Task: estimate the ωB97M-V/C-PCM//B3LYP-D4 result for the aqueous cleavage of the Si-F bond of Si(OH)3-F by acid hydrolysis with H3O⁺ (4 further explicit waters, etchant at 1 mol/L, an alternative to the lowest path found, associative path) (remark: this method missed its lab check; probably too high, as the hydronium must stay beside the bond).
Answer: Δ‡G at 25 °C (greatest increase from the reactants or any preceding local minimum) 93.3 kJ mol⁻¹

Q: What does LC-ωPBE-D3(BJ)/SMD//B3LYP-D4 give for the aqueous oxidation of the Si-Si bond of Si(OH)3-Si(SiH3)(GeH3)2 (a cluster model of SiGe) by H2O2 (3 further explicit waters, etchant at 1 mol/L, multistep oxidation) (remark: this method missed its lab check)?
A: The Δ‡G at 25 °C (greatest increase from the reactants or any preceding local minimum) is 116.8 kJ mol⁻¹ and the lg(k/s⁻¹) per bond from Eyring theory at 25 °C and c(etchant) = 1 mol/L is -7.7.

Q: What does PBE0-D3(BJ)/SMD//B3LYP-D4 give for the breaking of the Hf-O bond in a cluster model of HfO2, Hf(OH)3-OHf(OH)3, on reaction with H3PO4 in the aqueous phase (1 further explicit water, etchant at 1 mol/L, an alternative to the lowest path found, a path on which the metal first binds the new group) (remark: this method missed its lab check; the metal has fewer neighbors than in many solids, so may react far more easily than its film; the metal may hold too few waters; ωB97M-V's barriers on metals are below measured ones; forms with a further bridge, which can be much lower, were left out)?
A: The Δ‡G at 25 °C (greatest increase from the reactants or any preceding local minimum) is 51.8 kJ mol⁻¹.

Q: What does PBE0-D3(BJ)/SMD//B3LYP-D4 give for the aqueous cleavage of the Si-Si bond of SiH2(SiH3)-SiH3 (a cluster model of silicon) by HF2⁻ (4 further explicit waters, etchant at 1 mol/L, associative path) (remark: this method missed its lab check)?
A: The Δ‡G at 25 °C (greatest increase from the reactants or any preceding local minimum) is 109.2 kJ mol⁻¹ and the lg(k/s⁻¹) per bond from Eyring theory at 25 °C and c(etchant) = 1 mol/L is -6.3.

Q: What does LC-ωPBE-D3(BJ)/SMD//B3LYP-D4 give for Si nitride Si-N scission by H3PO4 (Si(NH2)3-NH2 cluster, aqueous phase) (microsolvated with 1 extra H2O, 1 mol·L⁻¹ etchant, associative (via adduct)) (remark: this method missed its lab check; ωB97M-V's Si-N barriers are far below those from measured etch rates)?
A: The Δ‡G at 25 °C (greatest increase from the reactants or any preceding local minimum) is 45.5 kJ mol⁻¹ and the lg(k/s⁻¹) per bond from Eyring theory at 25 °C and c(etchant) = 1 mol/L is 4.8.

Task: estimate the PBE0-D3(BJ)/SMD//B3LYP-D4 result for the aqueous oxidation of the Ge-Ge bond of Ge(GeH3)3-GeH3 (a cluster model of germanium) by H2O2 with HCl (3 further explicit waters, etchant at 1 mol/L, its parts already together, one-step oxidation) (remark: this method missed its lab check; ωB97M-V's barriers for Ge and SiGe are far above those from measured etch rates).
Answer: Δ‡G at 25 °C (greatest increase from the reactants or any preceding local minimum) 128.6 kJ mol⁻¹ and base-10 logarithm of the per-bond Eyring rate in s⁻¹ at 25 °C and a pre-associated etchant concentration of 1 mol L⁻¹ -9.7

Q: What does LC-ωPBE-D3(BJ)/SMD//B3LYP-D4 give for the aqueous cleavage of the Zr-O bond of Zr(OSiH3)2(OH)-OSiH3 (a cluster model of a silicate of Zr) by HF2⁻ (3 further explicit waters, etchant at 1 mol/L, an alternative to the lowest path found, a path on which the metal first binds the new group) (remark: this method missed its lab check; the metal has fewer neighbors than in many solids, so may react far more easily than its film; the metal may hold too few waters; ωB97M-V's barriers on metals are below measured ones; forms with a further bridge, which can be much lower, were left out)?
A: The Δ‡G at 25 °C (greatest increase from the reactants or any preceding local minimum) is 83.5 kJ mol⁻¹.

Task: estimate the ωB97M-V/SMD//B3LYP-D4 result for the reaction of Si(OH)3-OH with OH⁻ in water that cleaves its Si-O bond (no added explicit water, 1 mol L⁻¹ etchant, associative reaction path) (remark: this method missed its lab check; with so few waters the barrier may be far off).
Answer: Δ‡G at 25 °C (greatest increase from the reactants or any preceding local minimum) 54.9 kJ mol⁻¹ and lg(k/s⁻¹) per bond from Eyring theory at 25 °C and c(etchant) = 1 mol/L 3.2